- Ba2Sb [Fm-3m]: PET-OMAD-S (machine-learned potential) longitudinal speed of sound in a polycrystal 2.875 km/s, transverse speed of sound in a polycrystal 1.445 km/s, elastic Debye temperature 135.7 K
- In₂VNb₅ [I4/mmm]: DFT-HSE06 longitudinal speed of sound in a polycrystal 5.165 km/s, transverse speed of sound in a polycrystal 2.550 km/s, elastic Debye temperature 324.3 K
- Zr2Hf2CoIrSi4 [C222]: DFT-PBEsol longitudinal speed of sound in a polycrystal 4.964 km/s, transverse speed of sound in a polycrystal 2.271 km/s, elastic Debye temperature 299.0 K
- RhV₆Si [Pm3̄]: PET-OMAD-S (machine-learned potential) longitudinal speed of sound in a polycrystal 6.800 km/s, transverse speed of sound in a polycrystal 3.649 km/s, elastic Debye temperature 518.4 K